Co₂NiRu [P4/mmm]; SevenNet-l3i5 (machine-learned potential); B0 272 GPa
GaIr₆Mo [P4/mmm]; PBEsol; B0 334 GPa
Pt₃RhSi₄Zr₂ [P4̄m2], neutral Rh-site vacancy (V_{Rh}), 40-atom cell; r2SCAN; density of states N(E) averaged over approximately EF ± 0.4 eV 0.269 states/eV per atom
(0001)-oriented Ir₂RuY₄ surface [R3̄m], 15.5 Å film; HSEsol; density of states N(E) averaged over approximately EF ± 0.2 eV 0.459 states/eV per atom
(100)-oriented AgCaCuSi₂ surface [I4̄m2], 8.2 Å film; r2SCAN; density of states N(E) averaged over approximately EF ± 0.2 eV 0.319 states/eV per atom
Hf5IrGa2 [Fmmm], Zr substituting for Hf (6-fold site), 1 in 20; r2SCAN+SOC; density of states N(E) averaged over approximately EF ± 0.4 eV 0.955 states/eV per atom
LiH3O2 [C2/m]; rev-vdW-DF2; formation enthalpy -1.4 eV per atom [experiment: formation enthalpy -188.77 kcal/mol (single crystal, 298 K)]
C₂CsPtRb [P3m1], neutral Cs-site vacancy (V_{Cs}), 30-atom cell; PBEsol; net spin magnetization integrated over the cell 1 Bohr magnetons; largest atomic spin magnetic moment 0.086 Bohr magnetons
NiPt₂Ru₃ [Cm]; HSE06 (remark: doubtful: it includes the strain energy of another functional's geometry); formation enthalpy 0.1 eV per atom
Hf5S8Se2 [C2/m], sheet, 1 layer; r2SCAN+D3(BJ); formation enthalpy -1.7 eV per atom
Sr3Ca3Ga4P8 [C2]; PBEsol; direction-averaged hole mass mh (harmonic mean) 0.300 m₀; formation energy referenced to the C2/c phases of Sr₃Ga₂P₄ and Ca₃Ga₂P₄ 7.295 meV/atom
(001)-oriented Co₄Ni₅ surface [I4/mmm], 3.5 Å film; PBEsol; density of states N(E) averaged over approximately EF ± 0.2 eV 1.348 states/eV per atom; spin polarization near EF -70.88 %; largest atomic spin magnetic moment 1.893 Bohr magnetons
Au₂Ti [I4/mmm], Al-for-Au substitution (Al_{Au}), 1 in 18; r2SCAN; substitutional energy 0.6 eV
O₄SiSn [Cmmm], Bi-for-Si substitution (Bi_{Si}), 1 in 4; PBEsol+D3 (remark: doubtful: it includes the strain energy of another functional's geometry); substitutional energy 6.3 eV
GaIn₃P₂Sb₂ [P3m1], Sn-for-In substitution (Sn_{In}) (next to 3 P and 1 Sb), 16.7% Sn; PBEsol (remark: doubtful); net spin magnetization integrated over the cell 0.100 Bohr magnetons; largest atomic spin magnetic moment 0.028 Bohr magnetons
Sr2IrCu3Ga4 [P-4m2], neutral Sr vacancy, 30-atom cell, from the pure elements; r2SCAN; E_f 3.4 eV
C₃Si₄Sn₃ [Cm], neutral C-on-Si antisite defect (C_{Si}) (next to 4 Si), 30-atom cell, from the pure elements; PBEsol; E_f 0.1 eV
B₈CrNb [C2/m]; HSE06; theoretical bandgap energy 0.0 eV
CdMg₃O₄ [Cmmm], N-for-O substitution (N_{O}) (next to 1 Cd and 5 Mg), 1 in 16; r2SCAN; substitutional energy 5.4 eV
(001)-oriented wolframite-type InO₄V surface, 4.9 Å film; N12 (remark: doubtful: it includes the strain energy of another functional's geometry); surface formation energy 0.5 J/m²
Co₈Sc₃Zr [R3m], neutral Sc-site vacancy (V_{Sc}) (next to 12 Co, 3 Sc and 1 Zr), 36-atom cell, from the pure elements; PBEsol; E_f 2.9 eV
GaMgPdRh [F4̄3m], neutral Ga-on-Pd antisite defect (Ga_{Pd}), 32-atom cell; SCAN; density of states N(E) averaged over approximately EF ± 0.4 eV 0.412 states/eV per atom
Cr₃Si₄ [I4/mmm]; mBEEF; density of states N(E) averaged over approximately EF ± 0.2 eV 0.361 states/eV per atom
clausthalite (PbSe); r2SCAN; a 6.178 Å; mass per unit volume 8.062 g/cm³; mean nearest-neighbor separation 3.089 Å; avg. distance from Pb to its 6 NNs 3.089 Å [experiment: a = 6.15 Å (300 K), density 8.1 g/cm³ (300 K)]